Computed values

HfIrBe (P-62m, hexagonal)
functional: r2SCAN
density: 14.94 g/cm3
energy relative to competing phases: -79 meV per atom
E_coh: 6.65 eV per atom
electronic density of states at the Fermi level N(E_F): 0.45 per eV per atom

KCrSe2 (R3m)
functional: r2SCAN
density: 4.38 g/cm3
energy relative to competing phases: 7 meV per atom
E_coh: 3.47 eV per atom

CoI2 (I-4, tetragonal)
functional: r2SCAN+U
density: 3.03 g/cm3
lab value: CoI2 (P-3m1): density 5.68 g/cm³ (288 to 298 K)

CeYSc2O6 (Pmn21)
functional: r2SCAN+U
density: 5.42 g/cm3

Mn2V2O7 (Fdd2, orthorhombic)
functional: r2SCAN
density: 3.69 g/cm3
energy relative to competing phases: 19 meV per atom
E_coh: 5.65 eV per atom
lab value: Mn2V2O7 (thortveitite type, C2/m): density 3.8 g/cm³ (X-ray)

NaV2F6 (P312, trigonal)
functional: r2SCAN+U
density: 3.71 g/cm3
energy relative to competing phases: 30 meV per atom

chalcopyrite AgAlS2
functional: r2SCAN
density: 3.89 g/cm3
energy relative to competing phases: -83 meV per atom
E_coh: 4.01 eV per atom
lab value: density 3.94 g/cm³ (chalcopyrite)

Pd3Se2S4 (P-1, triclinic)
functional: r2SCAN
density: 4.95 g/cm3
energy relative to competing phases: 20 meV per atom
E_coh: 3.56 eV per atom